Calculated properties

## ZB gallium arsenide, Ga-Ga pair (Ga_{As}–Ga_{As}), charge 0, spin 1, about Cs symmetry, nucleus: Ga with 3 As at 2.44 to 2.45 Å and 1 Ga at 2.57 Å, 2.57 Å from the atom with the most spin, mean of 2 alike
r2SCAN on HSE06 geometries results
remark: the ground state is unsure
net spin on the atom (in its Voronoi cell): 0.205 electrons

## adsorbed Na monomer on ML 1T-SnS₂
transition-state theory on PBEsol with r2SCAN+rVV10's prefactor results
remark: the same calculation in r2SCAN+rVV10 missed its lab check on barriers
rate per path of hopping in the easiest direction (25 °C): 3.8e+10 s⁻¹
rate per path of hopping in the easiest direction (100 °C): 8.9e+10 s⁻¹

## interstitial O near the SiO₂/Si₀.₇₅Ge₀.₂₅(001) interface, with Si₀.₇₅Ge₀.₂₅ strained to match Si, 1.9 Å into the amorphous SiO2 from interface 1, bonded to 1 Ge + 2 Si at charge +1, bonded to 2 Si at charge -2, Fermi level at the VBM of Si0.75Ge0.25, against O2 molecules
DFT-r2SCAN results
remark: one site in one model; not checked against measurements
formation energy (charge 0): -4.41 eV
formation energy (charge -1): -2.66 eV

## amorphous SiO2 with 4.1 OH per nm², etch step (*O)3Si(OH) + HF(g) + HF(g) → (*O)3SiF + HF(g) + H2O(g) (HF replacing OH, with a second HF as the proton's relay), at a site where one Si atom starts bonded to O at 1.59, O at 1.61, O at 1.64, O at 1.65 Å, 1.45 nm² cell
HSE06-D3(BJ)//r2SCAN+rVV10 results
remark: r2SCAN+rVV10 missed its lab check on barriers; one patch of a glass that a learned potential made; one site of one small amorphous model; the surface is metastable, as it has a lower form
activation barrier (from the adsorbed state): 1.40 eV
transition-state energy (relative to the separated reactants): 0.04 eV
reverse barrier (from the adsorbed products): 0.84 eV
overall barrier (largest rise from any state to a later one, desorption included): 1.40 eV

## monoclinic hafnium oxide (space group No. 14), Sn-C pair (Sn_{Hf}–C_{O}), on the O site with 3 Hf neighbours at a mean 2.08 Å, net spin 0 μB at charge +2 and 1 μB at charge +1, in a metastable form at charge +1
DFT-HSE06 results
remark: it has rearranged away from the named sites; one charge is never the lowest (negative U)
mass-weighted displacement ΔQ between the charge states (+2/+1): 4.02 amu^½ Å
largest displacement of an atom between the charge states (+2/+1): 0.40 Å

## single Re atom on freestanding 1H-MoTe₂ monolayer with one Te vacancy in the top Te layer
rev-vdW-DF2 on r2SCAN+rVV10 geometries results
remark: the same calculation in r2SCAN+rVV10 missed its lab check
binding energy (at its deepest site, against the free atom, positive if bound): 6.07 eV
energy relative to an adatom on the pristine sheet (at its deepest site): -4.54 eV

## trimethylsilyldimethylamine adsorbed on unpassivated nickel (100), coverage 1.04 per nm², intact
r2SCAN+rVV10 results
shortest bond from adsorbate N to surface Ni: 2.10 Å
largest change in Si-N bond length on adsorption: 0.086 Å
largest change in C-N bond length on adsorption: 0.030 Å
largest change in C-H bond length on adsorption: 0.015 Å

## Ga on Si's site near the interface of amorphous SiO2 on amorphous InGaZnO4 (model 2), 5.7 Å into the amorphous SiO2 from interface 1, at a site bonded to 4 O
DFT-r2SCAN results
remark: one site in one model; shallow levels aren't counted
stable charge across the gap of amorphous InGaZnO4: -1 e

## GeS₂ glass, one Cl2 molecule, at one cell's bottleneck, in a ring of 9 Ge and 9 S atoms, centred 2.16 Å from the nearest atom of the undisturbed glass, closest contact Cl to S 3.08 Å, at the transition state
r2SCAN+rVV10 results
remark: a learned potential made the glass; for the intact gas, which may also react with the glass; one of the path's saddles is unconfirmed, so the barrier may be too low
harmonic wavenumber of the guest with the glass held still (highest mode): 510 cm-1
harmonic wavenumber of the guest with the glass held still (2nd highest mode): 150 cm-1
harmonic wavenumber of the guest with the glass held still (3rd highest mode): 120 cm-1
harmonic wavenumber of the guest with the glass held still (4th highest mode): 90 cm-1
harmonic wavenumber of the guest with the glass held still (5th highest mode): 70 cm-1

## C-type yttrium oxide, Al-Al pair (Al_{Y}–Al_{Y}), charge -1, spin 1/2, on the Y site with 6 O at a mean 2.28 Å and the Y site with 6 O at a mean 2.28 Å, about C1 symmetry, nucleus: Al with 4 O at 1.81 to 1.89 Å, part of the defect, 6.27 Å from the atom with the most spin
DFT-HSE06 results
remark: the isotropic part lacks core polarization
principal ²⁷Al hyperfine value (smallest in size): 0.33 MHz
principal ²⁷Al hyperfine value (middle in size): 0.34 MHz
principal ²⁷Al hyperfine value (largest in size): 0.50 MHz

## silicon carbodiimide nitride (space group No. 41), Al on the C site
DD-RSH-CAM results
distance from the Al atom to its nearest neighbour, N (charge -3): 1.71 Å
displacement of the Al atom from the lattice site (charge -3): 1.08 Å

## clean IrO₂(110) with adsorbed O₂, coverage 0.83 per nm², intact
rev-vdW-DF2 results
remark: the same calculation in r2SCAN+rVV10 missed its lab check; the thin slab distorts
adsorption energy (negative if bound): -2.08 eV

## TiSi2 (space group Cmcm), C trapped at a vacancy of Si, the lowest of the inequivalent Si sites, C next to 2 Si and 2 Ti
PBEsol on rescaled r2SCAN geometries results
remark: not checked against measurements
binding energy of interstitial C to the vacancy (positive if they attract, without zero-point energy): 1.35 eV
binding energy of interstitial C to the vacancy (positive if they attract, with zero-point energy from r2SCAN): 1.40 eV

## gas-phase ligand exchange Sb(N(CH3)2)3 + Zn(C2H5)2 → Sb(N(CH3)2)2(C2H5) + Zn(N(CH3)2)(C2H5)
transition-state theory with Eckart tunneling on PW6B95-D3(BJ)//ωB97X-D3(BJ) results
remark: not checked against measurements
log10 of the rate constant in cm³ molecule⁻¹ s⁻¹ (100 °C, high-pressure limit): -23.0
log10 of the rate constant in cm³ molecule⁻¹ s⁻¹ (200 °C, high-pressure limit): -21.7
log10 of the rate constant in cm³ molecule⁻¹ s⁻¹ (300 °C, high-pressure limit): -20.9
log10 of the rate constant in cm³ molecule⁻¹ s⁻¹ (400 °C, high-pressure limit): -20.2

## gaseous SiHFI, name: fluoroiodosilyl radical
binary-encounter-Bethe (BEB) theory on G0W0 levels//ωB97X-D3(BJ) results
remark: not checked against measurements
total electron-impact ionization cross section at 70 eV: 9.71 Å²
total electron-impact ionization cross section at 100 eV: 9.17 Å²
total electron-impact ionization cross section at 200 eV: 7.03 Å²
total electron-impact ionization cross section at 500 eV: 4.04 Å²
total electron-impact ionization cross section at 1000 eV: 2.43 Å²

## CHCH(CH)O/Rh(100)
r2SCAN+rVV10//rev-vdW-DF2 results
remark: the same calculation in rev-vdW-DF2 missed its lab check
formation energy (against CH4(g), H2O(g) and H2(g)): 3.81 eV

## non-defective Si-N bond near the Si₃N₄-on-Al₀.₂₅Ga₀.₇₅N interface (polar faces), 1.1 Å into the amorphous Si3N4 from interface 2, the N face, (000-1), of Al0.25Ga0.75N against Si3N4, total charge 0, reaction: Si-N + H2O → Si-OH + H-N
DFT-HSE06 results
remark: one path at one site in one model; the bonds that change differ from those named; an end point may not be fully relaxed; may include a change elsewhere in the stack; more than one step, with one saddle converged; not checked against measurements
energy of the transition state relative to the neutral site alone and H2O in the gas: 1.95 eV

## *MoO₂F₂ → *MoO₂F + *F on Mo(110) predosed with aluminum to 14.3 atoms nm⁻², 1.12 nm² cell
harmonic transition-state theory on optB88-vdW//rev-vdW-DF2 results
remark: the same calculation in rev-vdW-DF2 missed its lab check on clean surfaces' barriers; an adsorbed state may be short-lived; it may split as it lands; may be too fast, as any rise to the separated fragments isn't counted
log10 of the forward rate constant in s⁻¹ (200 °C): 12.6
log10 of the forward rate constant in s⁻¹ (300 °C): 12.6
log10 of the forward rate constant in s⁻¹ (400 °C): 12.6

## diamond cubic silicon (space group No. 227), Te-Ga pair (Te_{Si}–Ga_{Si}), in its lowest form at each charge
DFT-HSE06 results
transition level above valence band (+1/0): 1.08 eV
pressure coefficient of the transition level's height above the valence band (+1/0): -11 meV/GPa
pressure coefficient of the transition level's depth below the conduction band (+1/0): -7 meV/GPa

## hafnium diboride (space group No. 191), vacancy-mediated migration of Ni, on Hf's site, paired with a vacancy of Hf
optB86b-vdW on r2SCAN geometries results
remark: not checked against measurements; may not be converged with the cell's size
solute-vacancy binding energy (positive if they attract): -0.26 eV

## IGZO (space group No. 10), W-Mg pair (W_{In}–Mg_{Zn}), Ga and Zn ordered in rows, charge +1, spin 1, on the In site with 6 O at a mean 2.19 Å, about C1 symmetry, nucleus: In with 6 O at 2.15 to 2.23 Å, 3.32 Å from the atom with the most spin
DFT-HSE06 results
remark: sensitive to the k-mesh
quadrupole coupling eQVzz/h of ¹¹⁵In: 150 MHz
field-gradient asymmetry η: 0.53
net spin on the atom (in its Voronoi cell): 0.018 electrons
net s spin on the atom (in its PAW sphere): 0.017 electrons
net p spin on the atom (in its PAW sphere): 0.005 electrons
net d spin on the atom (in its PAW sphere): 0.001 electrons

## rearranged form of bare β-Si3N4(0001), one impact of a neutral 25 eV He atom, incident along the normal, on a line that passes 1.78 Å from N 0.8 Å below the top and 0.46 Å from Si 1.9 Å below the top, slab at 0 K, at the moment of the greatest force on the projectile
RPBE on r2SCAN geometries results
remark: not checked against measurements; the pseudopotentials make the closest collision's repulsion too low; one trajectory, not a mean
potential energy (relative to the slab at rest and the projectile far away): 16.91 eV

## a free-standing (-111) film of 6 cation layers cut from monoclinic (P21/c) HfO2, with 2 H2O taken up on each face, doped with 2 Gd for Hf and 1 O vacancy per 44 Å² cell, dopants in the outermost cation layer
one-shot HSE06 on r2SCAN+rVV10 orbitals and geometries results
remark: not checked against measurements; sensitive to the arrangement of H; the k-mesh can miss a band edge; 4f levels left out
ionisation energy (face near the dopants): 5.81 eV
ionisation energy (far face): 7.29 eV
electron affinity (face near the dopants): 0.76 eV
electron affinity (far face): 2.24 eV
calculated band gap (counting any surface states): 5.05 eV

## GaN(101̄0) whose top Ga and N atoms carry one NH₂ and one H respectively, after adsorbing 1.0 HCl per nm², reaction HCl(g) → HCl(surface, split or whole), 0.99 nm² cell
RPBE//r2SCAN+rVV10 results
remark: not checked against measurements
mean reaction energy (from zero up to this coverage): -1.02 eV